Q: What does r2SCAN+rVV10//rev-vdW-DF2 give for Al(N(CH<sub>3</sub>)<sub>2</sub>)2 adsorbed on Al/Rh-terminated RhAl(110) (remark: the same calculation in rev-vdW-DF2 missed its lab check)?
A: The formation energy ΔE<sub>f</sub> with respect to solid aluminum and gaseous CH<sub>4</sub>, NH<sub>3</sub> and H<sub>2</sub> is 1.25 eV.

Task: estimate the ωB97M-V//ωB97X-D3(BJ) result for the gas-phase reaction WF6 + SiCl(OSiH3)3 → WClF5 + SiF(OSiH3)3 (second reactant: a molecular model of a chloride; surface modeled: silica) (remark: not checked against measurements).
Answer: activation enthalpy ΔH‡ at 298 K for the singlet pathway from isolated reactants 116.4 kJ/mol

Q: What does r²SCAN give for a freestanding 1.24 nm thick membrane with (100) surface orientation, made of cobalt silicide (CoSi<sub>2</sub>) (Fm-3m) (9-atomic-layer slab, Si termination on both surfaces, ordered Cl overlayer adsorbed on the upper one at a coverage of 7.1 atoms/nm², 300 K, current ∥ [001]) (remark: not checked against measurements)?
A: The ballistic conductance normalised to width is 12.7 G₀/nm, the ballistic conductance per unit cross-sectional area is 0.791 ×10¹⁵ S/m², the bulk-normalized ballistic conductance per area is 0.997, the bulk-normalized conductivity (CRTA, same τ as bulk) is 0.766 and the ballistic conductance normalized to the clean-film value in the same crystallographic direction is 0.864.

Q: What does LDA on r2SCAN+rVV10 geometries give for As_N at the 180° domain wall parallel to (11-20) in hexagonal wurtzite AlN (armchair-type inversion boundary, defect charge 0, wall area per defect 107 Å²) (remark: not checked against measurements)?
A: The binding energy of the defect to the domain wall, positive for attraction is 0.029 eV and the absolute energy difference between the two domains is 0.000 eV.

Q: What does B3LYP-D4/C-PCM give for SiH<sub>3</sub>-Cl (solvent: water) (starting structure, before any attack on the bond at the dash)?
A: The Si–Cl(leaving group) distance is 2.093 Å.

Task: estimate the DD-RSH-CAM result for La<sub>Cd</sub> in wurtzite CdS (remark: this method missed its lab check).
Answer: maximum stable charge state 1 e and minimum stable charge state 0.00 e

Q: What does optB88-vdW//rev-vdW-DF2 give for NH<sub>2</sub>/Ru(0001) with 1.9 EtCp nm⁻² preadsorbed (slab area 1.59 × 10⁻¹⁴ cm² per cell) (remark: the same calculation in rev-vdW-DF2 missed its lab check on clean surfaces; the clean surface's cell may differ in width)?
A: The change in adsorption energy relative to the clean surface (positive = weaker binding) is 0.21 eV.

Q: What does PBE0-D3(BJ)//ωB97X-D3(BJ) give for the gas-phase DEA channel GeF(OH)<sub>2</sub> + e⁻ → GeF(OH)⁻ + OH (remark: not checked against measurements)?
A: The thermodynamic threshold (T = 0 K) is 1.53 eV.